## rhombohedral PtCu5Al2 in #166
r2SCAN results
a: 4.142 angstrom
c lattice constant: 20.32 angstrom
crystal density: 9.352 g/cm^3
⟨dNN⟩: 2.474 angstrom
min. Al–1NN distance: 2.476 angstrom
maximum distance from Al to its first-shell neighbors: 2.978 angstrom

## Ag2MgHgAs2S6 in P1
r2SCAN results
a: 6.555 angstrom
unit cell dimension b: 6.573 angstrom
c lattice constant: 7.762 angstrom
crystal density: 4.872 g/cm^3
⟨dNN⟩: 2.348 angstrom
min. S–1NN distance: 2.238 angstrom